Simulation summary

| compound | symmetry | system | method | lowest optical phonon frequency at Γ (imaginary shown as negative) [cm^-1] |
|---|---|---|---|---|
| delta-Al₃Ni₂ | - | uniaxial strain ∥ [11-20]: -1% | HSE06 | 204.8 |
| InBPSb | Pmm2, orthorhombic | - | PET-OMat-S (machine-learned potential) | 17.26 |